Calculated properties

Crystal & Case & Functional & Remark & Result \\
\hline
gaseous RuCpMe & name: (cyclopentadienyl)(methyl)ruthenium & binary-encounter-Bethe (BEB) theory on G0W0 levels//ωB97X-D3(BJ) & not checked against measurements & peak total electron-impact ionization cross section 23.6 Å²; electron energy at the peak of the ionization cross section 70 eV \\
gaseous FeI2(CO)3 & name: tricarbonyldiiodoiron & binary-encounter-Bethe (BEB) theory on G0W0 levels//ωB97X-D3(BJ) & not checked against measurements; a ground state's spin is unsure & peak total electron-impact ionization cross section 22.6 Å²; electron energy at the peak of the ionization cross section 74 eV \\
gaseous MnCp(CO)(NH3) & name: ammine(carbonyl)(cyclopentadienyl)manganese & binary-encounter-Bethe (BEB) theory on G0W0 levels//ωB97X-D3(BJ) & not checked against measurements; a ground state's spin is unsure & peak total electron-impact ionization cross section 24.4 Å²; electron energy at the peak of the ionization cross section 78 eV \\
gaseous AlO(OH) & name: hydroxooxoaluminium & binary-encounter-Bethe (BEB) theory on G0W0 levels//ωB97X-D3(BJ) & this method missed its lab check & peak total electron-impact ionization cross section 6.89 Å² \\
gaseous SnF(NH2)3 & name: triamidofluorotin & binary-encounter-Bethe (BEB) theory on G0W0 levels//ωB97X-D3(BJ) & this method missed its lab check & peak total electron-impact ionization cross section 12.8 Å² \\
gaseous TiHCl2 & name: dichlorohydridotitanium & binary-encounter-Bethe (BEB) theory on G0W0 levels//ωB97X-D3(BJ) & not checked against measurements & peak total electron-impact ionization cross section 10.8 Å²; electron energy at the peak of the ionization cross section 70 eV \\
gaseous InF2(NH2) & name: amidodifluoroindium & binary-encounter-Bethe (BEB) theory on G0W0 levels//ωB97X-D3(BJ) & this method missed its lab check & peak total electron-impact ionization cross section 9.05 Å² \\
gaseous SnMe3(tBu) & name: (tert-butyl)trimethyltin & binary-encounter-Bethe (BEB) theory on Hartree-Fock orbitals with an ωB97M-V threshold & this method missed its lab check & peak total electron-impact ionization cross section 23.6 Å² \\
gaseous GeCl(NMe2) & name: chloro(dimethylamido)germanium & binary-encounter-Bethe (BEB) theory on Hartree-Fock orbitals with an ωB97M-V threshold & this method missed its lab check & peak total electron-impact ionization cross section 14.3 Å² \\
gaseous CH2ClCH2Cl & name: 1,2-dichloroethane & binary-encounter-Bethe (BEB) theory on G0W0 levels//ωB97X-D3(BJ) & this method missed its lab check & peak total electron-impact ionization cross section 12.2 Å² \\
gaseous Te(SiMe3)2 & name: bis(trimethylsilyl)tellurium & binary-encounter-Bethe (BEB) theory on G0W0 levels//ωB97X-D3(BJ) & this method missed its lab check & peak total electron-impact ionization cross section 32.9 Å² \\
gaseous MoOBr2 & name: dibromooxomolybdenum & binary-encounter-Bethe (BEB) theory on G0W0 levels//ωB97X-D3(BJ) & not checked against measurements & peak total electron-impact ionization cross section 14.5 Å²; electron energy at the peak of the ionization cross section 68 eV \\
gaseous SiF2(NH2)2 & name: diaminodifluorosilane & binary-encounter-Bethe (BEB) theory on Hartree-Fock orbitals with an ωB97M-V threshold & this method missed its lab check & peak total electron-impact ionization cross section 8.97 Å² \\
gaseous SiCl2(OH)2 & name: dichlorodihydroxysilane & binary-encounter-Bethe (BEB) theory on Hartree-Fock orbitals with an ωB97M-V threshold & this method missed its lab check & peak total electron-impact ionization cross section 11.3 Å² \\
gaseous InCl2(OMe) & name: dichloro(methoxo)indium & binary-encounter-Bethe (BEB) theory on Hartree-Fock orbitals with an ωB97M-V threshold & this method missed its lab check & peak total electron-impact ionization cross section 14.0 Å² \\
gaseous SnMe3(iPr) & name: isopropyltrimethyltin & binary-encounter-Bethe (BEB) theory on Hartree-Fock orbitals with an ωB97M-V threshold & this method missed its lab check & peak total electron-impact ionization cross section 21.1 Å² \\